formula & system & theory & result \\
\hline
HfZrP$_2$I$_2$ & isolated sheet & LDA & calculated band gap 0.85 eV \\
TiSn$_3$S$_7$Se & isolated sheet & AM05 & electron affinity 5.90 eV \\